Simulation summary

According to r2SCAN, Fe3Ga3Mn2 (Pmmm) has a heat of formation of -0.13 eV atom⁻¹.